Computed values

LDA gives polar orthorhombic (Pca21) HfO2 with Mg on 3.12% of the cation sites and Ta on 6.25% of the cation sites (stress-free, one quasi-random Hf29Ta2MgO64 cell, uniform polarization reversal through the tetragonal structure) (remark: not checked against measurements) a ΔE_sw (switching barrier) of 74.5 meV per formula unit, an energy of the polarization-reversed state with respect to the starting state, for a fixed dopant arrangement of -1.5 meV per formula unit and a half of the polarisation reversal 2P_s along the c-axis of 56.8 μC/cm2.